First-principles data

Compound & Symmetry & Functional & Result \\
\hline
Mg$_3$Pd$_6$Ag$_2$Au & C2/m & PET-OMAD-S (machine-learned potential) & VRH shear modulus G 49.72 GPa; polycrystalline Young's modulus (Hill) 132.4 GPa; maximum phonon frequency at Γ (simulation cell) 257.8 cm-1; ΔE$_{mix}$ vs. P4/mmm MgPd$_2$Ag and P4/mmm MgPd$_2$Au -0.770 meV per atom; isotropic Poisson ratio (VRH) 0.331; polycrystalline longitudinal elastic wave velocity v$_l$ 4.422 km s⁻¹ \\
SrYAl$_3$Ga & R3m & DFT-PBEsol & N(E) within ~0.4 eV of E$_F$ 0.525 states/eV per atom; VRH shear modulus G 48.03 GPa; polycrystalline Young's modulus (Hill) 116.2 GPa; maximum phonon frequency at Γ (simulation cell) 346.9 cm-1; ΔE$_{mix}$ vs. F$\bar{4}$3m SrYAl$_4$ and F$\bar{4}$3m SrYGa$_4$ -7.182 meV per atom; isotropic Poisson ratio (VRH) 0.210 \\
Nb$_2$CoAl$_8$ & P4/mmm & DFT (LDA) & cell volume per atom 14.9 Å³/atom \\
GeZr$_2$O$_6$ & Cm & BEEF-vdW & cell volume per atom 12.9 Å³/atom \\
ordered TiGa$_{0.5}$Al$_{0.5}$ & Fm$\bar{3}$m & DFT-r2SCAN & mass per unit volume 5.072 g/cm³; average distance from each atom to its closest neighbor 2.735 angstrom; lattice constant a 6.317 angstrom; Ti-site bond length averaged over the 8 nearest neighbours 2.735 angstrom \\
ordered Bi$_2$AsSe$_{1.5}$S$_{0.5}$ & Cm & MACE-MPA-0 (machine-learned potential) & lowest q = 0 optical phonon frequency ν$_{opt}$ (minus sign if imaginary) 31.52 cm-1 \\
TiIrGe & P$\bar{6}$m2 & MS-B86bl & cell volume per atom 14.9 Å³/atom \\
Li$_3$GdAs$_2$ & P$\bar{3}$m1 & PBEsol+U & total magnetic moment per atom 1.17 μB/atom \\